r2SCAN's bands fitted to HSE06's (with spin-orbit coupling) predicts that Br$_{3}$CaIn (Cmcm) has a HSE06+SOC band gap of the bands used of 3.84 eV.